Calculated properties

The reaction Si-O + NH3 → Si-NH2 + H-O of one molecule with one Si-O bond in amorphous SiOₓ with x = 1.75 (modelled as Si40O70) (at one 1.63 Å bond picked for a low transition state, with the attacked Si bonded to 4 O, and the leaving O to 2 Si at an angle of 137° to the bond) was studied in PBE0-D3(BJ) on r2SCAN+rVV10 geometries (remark: not checked against measurements; the glass is a bond-switching model), where its energy of the pre-reaction complex relative to the gas-phase molecule and the bare glass equals -0.60 eV.
Within rev-vdW-DF2, the ALD surface step Sc(CH3NC(CH3)NCH2)* → Sc* + CH3NC(CH3)NCH2* on the Al/Sc-terminated Al3Sc(111) slab (remark: this method missed its lab check; no saddle was found on the path) is found to have a peak energy of the proposed reaction pathway with respect to the adsorbed reactant of 1.09 eV.
Within DD-RSH-CAM, As on Zr's site in monoclinic ZrO2 (P21/c) is found to have a distance between As and its nearest neighbor O in the +1 charge state of 1.74 Å, an off-centre displacement of the As atom at charge +1 of 0.24 Å, a distance between As and its nearest neighbor O in the -1 charge state of 1.79 Å and an off-centre displacement of the As atom at charge -1 of 0.45 Å.
The Co interstitial in diamond (carbon) was studied in DD-RSH-CAM, where its distance between Co and its nearest neighbor C in the +1 charge state equals 1.72 Å, its distance between Co and its nearest neighbor C in the 0 charge state equals 1.67 Å and its distance between Co and its nearest neighbor C in the -1 charge state equals 1.72 Å.
Within harmonic transition-state theory on rev-vdW-DF2, C6H6* dissociation to cyclo[CCHCHCHCHCH]* and H* over W(110) (remark: this method missed its lab check on barriers) is found to have a base-10 logarithm of the forward reaction rate constant in s⁻¹ at 200 °C of 5.8, a base-10 logarithm of the forward reaction rate constant in s⁻¹ at 300 °C of 7.1, a base-10 logarithm of the forward reaction rate constant in s⁻¹ at 400 °C of 8.1, a log10 of the site-normalized backward rate constant in s⁻¹ at unit coverages, 300 °C of 5.9 and a common logarithm of the reaction probability per molecule striking the surface from the gas at 300 °C of 0.0.
Within HISS, regular homopolar Ge-Ge bond near the GeO2/Ge(001) interface (1.1 Å into the Ge from interface 1, total charge 0, reaction: among the atoms of Ge-Ge + NH3, a step that breaks Ge-Ge, Ge-Ge, Ge-N and N-H and forms Ge-H, Ge-N and Ge-H) (remark: one path at one site in one model; not checked against measurements) is found to have an energy of the final state relative to the initial state of 2.79 eV.
hexagonal ZnO (layered, sheets fixed flat) with an average Mg cation-site occupancy of 25% and the dopants limited to every second layer perpendicular to c (relaxed lattice, Zn36Mg12O48 simulation cell) was studied in HSE06 on r2SCAN+rVV10 geometries (remark: not checked against measurements), where its VBM position with the wurtzite VBM as zero, anion-aligned equals 0.26 eV and its CBM relative to wurtzite CBM (aligned at the anions) equals 0.07 eV.
Within RPBE ΔSCF on r2SCAN+rVV10 geometries, a C atom (bonded to 2 H, N and C; C-N 1.46 Å, C-C 1.52 Å) of intact adsorbed SiH3(NEt2) on bare RuAl(110) surface (coverage = 1.00/nm2) (remark: not checked against measurements; at best metastable, as a reacted form is lower) is found to have a core-level C 1s binding-energy shift (relative to C bonded to 2 H, N and C in gaseous SiH3(NEt2), after adding the adsorbate-free surface's work function) of -1.12 eV.
Within HSE06 on r2SCAN geometries, an O atom (bonded to 1 In and 3 Ga; to 1 In and 2 Ga without the defect; 2.75 Å from the defect) at interstitial H (charge -1; as a hydroxyl; nearest metals Ga at 2.4 Å, Ga at 2.4 Å, Ga at 2.5 Å, In at 2.7 Å and In at 2.9 Å) in amorphous InGaZnO_x (In/Ga/Zn molar ratio 1/4/1) (remark: such values missed their lab check; a learned potential made the glass; metals trap two of the electrons, and in HSE06 such forms are almost never as stable as charge +1; includes a lasting rearrangement of the glass) is found to have a nuclear quadrupole coupling constant C_Q of ¹⁷O of 3.12 MHz.
diffusion of the Al self-interstitial along the coincidence interface of RhAl(110) with O-terminated α-quartz SiO2(0001) (10:6 surface unit cells, twist angle 0°, in-plane strain in SiO2 of 0.9% and -1.1%) was studied in r2SCAN (remark: this method missed its lab check; an idealized interface; may depend on the cell's width), where its ΔE_m ([001]) equals 1.92 eV, its ΔE_m ([1-10]) equals 2.35 eV, its migration barrier along the easiest direction, referenced to bulk equals 1.73 eV and its migration barrier in the easiest direction minus the bulk's, plus the segregation energy equals -8.66 eV.
LaScO3 perovskite ((001) epilayer with +3% biaxial strain, sp. gr. P21/m, pseudocubic a ≤ b) was studied in PBEsol (remark: not checked against measurements), where its lattice parameter along the a axis equals 4.148 Å, its lattice constant b equals 4.148 Å, its unit-cell dimension c equals 3.944 Å, its volume per f.u. equals 67.83 Å^3, its average M–X–M angle between connected octahedra equals 147.3 deg and its max(abs(α − 90°), abs(β − 90°), abs(γ − 90°)) equals 1.5 deg.
Rh lattice-matched in-plane to an Pt(100) substrate was studied in r2SCAN+rVV10, where its biaxial misfit strain relative to the film's own fcc (100) plane (tensile positive) equals 3.6 %.
A free-standing 0.77 nm thick (100) film of iridium (Ir) (Fm-3m) (slab of 4 atomic layers, ordered N adlayer (6.7 atoms/nm²) on the top surface) was studied in PBEsol on rescaled r2SCAN geometries, where its density of states at the Fermi energy per conductor atom equals 0.991 states/(eV atom).
Intact adsorbed imidazole on Cl-terminated Si(100)-(2×1) (one Cl per dimer atom) (coverage = 0.85/nm2) was studied in r2SCAN on r2SCAN+rVV10 geometries (remark: a bond of the surface opens), where its vacuum level (VL) shift due to the adsorbate, referenced to the adsorbate-free surface equals -1.43 eV.
Within harmonic transition-state theory on RPBE//rev-vdW-DF2, CH3CHNH* → CH3CNH* + H* on Rh(111) is found to have a base-10 logarithm of the forward reaction rate constant in s⁻¹ at 200 °C of 9.8, a base-10 logarithm of the forward reaction rate constant in s⁻¹ at 300 °C of 10.4, a base-10 logarithm of the forward reaction rate constant in s⁻¹ at 400 °C of 10.8, a log10 of the site-normalized backward rate constant in s⁻¹ at unit coverages, 300 °C of 6.2 and a common logarithm of the reaction probability per molecule striking the surface from the gas at 300 °C of -3.5.
Within harmonic transition-state theory on r2SCAN+rVV10//rev-vdW-DF2, the CH3C(CH2)NCHCNC* → CH3C(CH2)NCHC* + CN* step on the Ni-terminated (100) facet of δ-Ni2Si, indexed with b < a < c (remark: the same calculation in rev-vdW-DF2 missed its lab check on barriers; the surface itself rearranges) is found to have a log10 of the site-normalized backward rate constant in s⁻¹ at unit coverages, 300 °C of 0.9.
An In atom (neighbours O at 2.11, 2.11, 2.12, 2.20 and 2.24 Å; nearest metal Zn at 3.10 Å; 8.13 Å from the defect) at an O vacancy (charge +1; the missing O was bonded to 1 In and 2 Zn; nearest metals In at 2.0 Å, Zn at 2.5 Å, Zn at 2.9 Å, Zn at 2.9 Å and Zn at 3.0 Å) in amorphous InGaZnO_x (In/Ga/Zn molar ratio 1/3/6) was studied in HSE06 on r2SCAN geometries (remark: not checked against measurements; a learned potential made the glass; it may ionize in a larger cell; this method's Ga and In couplings were 30 to 70% too small in two measured radicals; the isotropic part lacks core polarization; this form is never the stable one in HSE06), where its Fermi contact term for ¹¹⁵In equals 28.6 MHz, its ¹¹⁵In A-tensor principal value (smallest by absolute value) equals 28.2 MHz, its ¹¹⁵In hyperfine coupling tensor principal component (intermediate in magnitude) equals 28.3 MHz and its ¹¹⁵In hyperfine coupling tensor principal component (largest in magnitude) equals 29.2 MHz.
Within RPBE, Ti at the coincidence interface of Mo(110) with bcc Ta(110) (one solute atom per 0.63 nm², matched at 9:8 surface cells, rotated by 19.5°, Ta strained by 1.1% and 1.1%) (remark: the same calculation in r2SCAN missed its lab check; an idealized interface, with no sites tried inside the Ta; an atom of the conductor has entered the other material) is found to have a Rice-Wang change in work of separation per solute atom, solute on the Ta fracture surface (negative if embrittling) of 1.22 eV.
Within r2SCAN with semicore states, an O atom (bonded to 2 Ga and 1 Zn at 1.82 to 1.94 Å) in amorphous InGaZnO4 with a low mass density of 5.24 g cm⁻³ (pristine structure from quench run 7) (remark: such values missed their lab check; a learned potential made the glass) is found to have a nuclear quadrupole coupling constant C_Q of ¹⁷O of 5.20 MHz.
gaseous SnMe3(CF3) (name: trimethyl(trifluoromethyl)tin) was studied in ωB97X-D3(BJ), where its smallest tin–carbon internuclear separation (central atom to ligand) equals 2.124 Å, its longest Sn–C distance from the central atom to a ligand equals 2.199 Å, its smallest C–Sn–C valence angle equals 105 deg and its largest carbon–tin–carbon bond angle equals 113 deg.
dissociative electron attachment to gas-phase WCl2(OH) producing WCl2⁻ and OH was studied in CCSD(T)//ωB97X-D3(BJ) (remark: not checked against measurements; a ground state's spin is unsure), where its thermochemical reaction threshold ΔE(0 K) equals 2.75 eV.
BF2_ads on molybdenum (321) was studied in optB88-vdW//rev-vdW-DF2 (remark: the same calculation in rev-vdW-DF2 missed its lab check), where its formation energy (gas-phase references: HF, BH3, H2) equals -3.57 eV.
The reaction B2H6(g) → BH3* + BH3(g) (dissociative adsorption) at the two atoms of one dimer (bare Si and bare Si) on otherwise H-covered Si(001)-2×1, with one C atom in the nearest like top site that isn't bonded to the site (2.36 nm² cell) was studied in rev-vdW-DF2//r2SCAN+rVV10 (remark: not checked against measurements), where its adsorption energy of the reactant before it reacts (negative values mean binding) equals -0.28 eV and its net reaction energy including product desorption, from separated reactants to separated products equals -0.04 eV.
the gas-phase dissociative electron attachment e⁻ + Rh(Me-amd)(cod) → Rh(cod)⁻ + Me-amd (Me-amd: N,N'-dimethylacetamidinato, cod: 1,5-cyclooctadiene) was studied in PBE0-D3(BJ)//ωB97X-D3(BJ) (remark: not checked against measurements; a ground state's spin is unsure), where its thermochemical reaction threshold ΔE(0 K) equals 3.75 eV.